formula & symmetry & system & theory & remark & result & measured \\
\hline
CNZr$_3$ & R3c, rhombohedral & neutral C monovacancy, 30-atom supercell, elemental reference states & DFT (LDA) & doubtful: it includes the strain energy of another functional's geometry & formation energy E$_f$ 1.72 eV & - \\
NaFeAs (sodium iron arsenide) & - & (100)-oriented film, ≈8-Å-thick layer with the outermost As substituted by Sn, indices in the ordered crystal's lattice basis & DFT-r2SCAN & doubtful & workfunction 3.49 eV & - \\
PtS$_4$Sn & C2/m, monoclinic & 2D sheet, 2-layer & rev-vdW-DF2 & - & electron affinity 5.25 eV & - \\
manganese metagermanate ilmenite & - & - & DFT-PBEsol & - & a 5.011 Å; unit cell dimension c 14.32 Å & a = 5.015, c = 14.331 Å (ilmenite) \\
GePdPt & P1, triclinic & neutral Pt monovacancy (site 2 of 3), 27-atom host supercell & DFT-r2SCAN & - & average DOS within approximately ±0.4 eV of the Fermi level 0.241 states/eV per atom & - \\
4H-tin(IV) selenide & P6$_3$mc, hexagonal & substitutional Nb impurity at the Sn site, biaxial ε$_∥$ = -3% on (0001), doping level 1/8 & DFT (LDA) & doubtful: the moment doesn't fit the electron count, so bands are partly filled on this k-mesh & total magnetization of the cell 0.754 Bohr magnetons; highest spin moment of any atom 0.205 Bohr magnetons & - \\
MnS$_8$Ta$_4$ & P6$_3$/mmc, hexagonal & - & DFT-PBE & - & highest spin moment of any atom 3.768 Bohr magnetons & Mn0.25TaS2 (alloy): ordered moment = 4.2 μB (for Mn, 4.2 K) \\
Al$_5$Mo & P6$_3$22, hexagonal & neutral Mo monovacancy, supercell size: 48 atoms, chemical potential limit: Al-rich & DFT-PBEsol & - & formation energy E$_f$ 1.65 eV & - \\
Ba$_2$OS & P4/mmm, tetragonal & - & MACE-MPA-0 (machine-learned potential) & doubtful: the cell and its end members may not have kept one structure & energy relative to the composition-weighted average of BaO and BaS in their Fm$\bar{3}$m forms 185.7 meV per atom & - \\
InGa2Al2As5 & R3m & - & PET-MAD-S 1.6 (machine-learned potential) & - & volume per atom 24.0 Å³ per atom & - \\
Cd$_2$SnO$_4$ (cadmium orthostannate) & - & (010)-oriented film, around 10 angstroms thick, outermost cadmium swapped out for magnesium & DFT-PBEsol & - & avg. NN distance r$_{NN}$ 2.050 Å; vertical distance between the top and bottom atoms 8.165 Å; substituent–host nearest-neighbor distance in the film 1.920 Å & - \\
NiPd & R$\bar{3}$m, rhombohedral & - & DFT-PBEsol & - & net magnetization 0.53 μ_B/atom & - \\